Computed values

## O vacancy near the SiO2/Si(001) interface (model 2), 0.3 Å into the amorphous SiO2 from interface 1, total charge +1, reaction: among the atoms of Si-H-Si, a step that breaks Si-H and forms Si-Si and O-H
HSE06 + transition-state theory with a kT/h prefactor results
remark: one path at one site in one model; a more direct path may be much lower; not checked against measurements
lg(k_f/s⁻¹), ZPE-corrected, at 125 °C: -17.8
lg(k_f/s⁻¹), ZPE-corrected, at 400 °C: -5.0
log10 of the backward rate constant in s⁻¹, including ZPE correction, at 125 °C: -5.8
log10 of the backward rate constant in s⁻¹, including ZPE correction, at 400 °C: 2.1